First-principles data

hybrid DFT (HSE06) gives Br on N's site in beta-Si3N4 in P63/m (on the 2c site with 3 Si neighbours at a mean 1.73 Å) (remark: the host's gap may be too narrow) a transition level above valence band (+2/+1) of 2.44 eV, a transition level below conduction band (+2/+1) of 3.33 eV, a transition level above valence band (+1/0) of 3.02 eV and a transition level below conduction band (+1/0) of 2.75 eV. rev-vdW-DF2 gives Ti on W's site beside an adatom of H in free-standing monolayer 2H-WS2 (remark: depends on the cell's size; the same atoms are lower as another defect; such values missed their lab check) a transition level above valence band (+1/0) of -0.23 eV, a transition level below conduction band (+1/0) of 2.09 eV and a transition level relative to the vacuum level (+1/0) of -6.16 eV. hybrid DFT (HSE06) predicts that the point defect Ir_i in wurtzite gallium nitride in P63mc, No. 186 (in its lowest form at each charge) (remark: not checked against measurements) has a change in formation energy at a hydrostatic volume change of -1.5% (charge +3, Fermi level at the valence band top) of 304 meV, a change in formation energy at a hydrostatic volume change of +1.5% (charge +3, Fermi level at the valence band top) of -293 meV, a change in formation energy at -2% biaxial strain in the (001) plane (charge +3, Fermi level at the valence band top) of 985 meV, a change in formation energy at +2% biaxial strain in the (001) plane (charge +3, Fermi level at the valence band top) of -520 meV, a change in formation energy at -1% strain under uniaxial stress along [100] in the most favourable orientation (charge +3, Fermi level at the valence band top) of 275 meV and a change in formation energy at +1% strain under uniaxial stress along [100] in the most favourable orientation (charge +3, Fermi level at the valence band top) of -53 meV. DFT (r2SCAN) predicts that a Zn atom (bonded to 4 O at 1.94 to 2.05 Å) in a-InGaZnO (In:Ga:Zn = 1:3:2) (defect-free, quenched sample 4) (remark: such values missed their lab check; a learned potential made the glass; the sign means little, as η is near 1) has a quadrupole coupling C_Q of ⁶⁷Zn of 7.4 MHz and a field-gradient asymmetry η of 0.96. optB88-vdW//rev-vdW-DF2 gives the reaction 5 Mo(N(CH3)2)4(g) + 3 SiH4(g) → Mo5Si3(s) + 16 HN(CH3)2(g) + 4 CH3NCH2(g) (remark: this method missed its lab check, putting depositions too far uphill) an electronic reaction energy of -4.89 eV, a reaction free energy with each gas at 1 bar (200 °C) of -13.06 eV, a reaction free energy with each gas at 1 bar (300 °C) of -14.89 eV and a reaction free energy with each gas at 1 bar (400 °C) of -16.69 eV. r²SCAN+rVV10 predicts that scandium-doped wurtzite GaN (12.5% of cation sites) (stress-free, one quasi-random Ga42Sc6N48 cell, uniform polarization reversal through the layered hexagonal structure) has a spontaneous polarization (half the charge switched along c) of 128.5 μC/cm², a mean travel of the anions relative to the cations of 1.255 Å and an effective charge of an anion over its travel of -2.98 e. DFT (r2SCAN) gives the point defect Sn_C in boron carbide in Cm, No. 8 (on the 2a site with 6 B neighbours at a mean 1.74 Å) a distance from the Sn atom to its nearest neighbour, B (charge 0) of 1.92 Å, a displacement of the Sn atom from the lattice site (charge 0) of 0.33 Å, a distance from the Sn atom to its nearest neighbour, B (charge -2) of 1.97 Å and a displacement of the Sn atom from the lattice site (charge -2) of 0.43 Å. r²SCAN-D4//ωB97X-D3(BJ) predicts that the gas-phase dissociative ionization e⁻ + BMe → B⁺ + CH3 + 2 e⁻ (remark: not checked against measurements) has a thermochemical threshold energy at 0 K of 12.49 eV. transition-state theory on ωB97M-V//r²SCAN+rVV10 with a CCSD(T) cluster correction predicts that the reaction SiHCl3(g) + H* → SiHCl2* + HCl(g) (exchange with a surface group; the two bonds swap partners) at a surface Ge atom next to Ge on H/Si(001)-(2×1) (2.36 nm² cell) (remark: not checked against measurements) has a log10 of the rate of crossing the barrier in s⁻¹ (from the gas at 1 Torr, per free site, 400 °C) of -10.7, a log10 of the rate of crossing the barrier in s⁻¹ (from the gas at 1 Torr, per free site, 600 °C) of -7.6, a log10 of the rate of crossing the barrier in s⁻¹ (from the gas at 1 Torr, per free site, 800 °C) of -5.7, a log10 of the rate of crossing the barrier in s⁻¹ (from the gas at 1 Torr, per free site, 1000 °C) of -4.3, a log10 of the rate constant of crossing the barrier in s⁻¹ (from the adsorbed state, 400 °C) of -2.2 and a log10 of the rate constant of crossing the barrier in s⁻¹ (from the adsorbed state, 600 °C) of 1.3. RPBE//rev-vdW-DF2 predicts that the CHCHCCH adsorbate on Mo(110) (remark: the same calculation in rev-vdW-DF2 missed its lab check) has a formation energy (against CH4(g) and H2(g)) of 3.81 eV. transition-state theory on rev-vdW-DF2//r²SCAN+rVV10 predicts that the reaction C2H5O* → C2H4 + OH* at a full inhibitor layer of ethanol (bound by EtOH + OH* → C2H5O* + H2O; 5.6 per nm²) on native copper oxide modeled as Cu2O(100) with 5.6 bridging OH nm⁻² (1.43 nm² cell) (remark: r2SCAN+rVV10 missed its lab check on layers' densities and losses) has a Arrhenius activation energy of the forward reaction (250 °C) of 2.29 eV, a log10 of the rate constant of the forward reaction in s⁻¹ (250 °C) of -8.5 and a log10 of the reverse rate constant in s⁻¹ (250 °C) of -5.2. DFT (r2SCAN) gives an O atom (bonded to 3 In and 1 Zn; 3.47 Å from the defect) at interstitial H (charge -1; as H on metal; nearest metals In at 2.0 Å, In at 2.1 Å, In at 2.3 Å, Zn at 2.8 Å and Ga at 3.4 Å) in amorphous In-Ga-Zn oxide (In:Ga:Zn = 5:1:3) (remark: not checked against measurements; a learned potential made the glass; usually not the lowest form at this charge; without the cell's charged background, about 0.2 eV higher per unit of positive charge; with the core hole its sign may differ) an initial-state O 1s binding-energy shift (relative to its element's mean in the defect-free film) of 0.05 eV and an initial-state O 1s binding-energy shift (relative to the same atom without the defect) of -0.01 eV.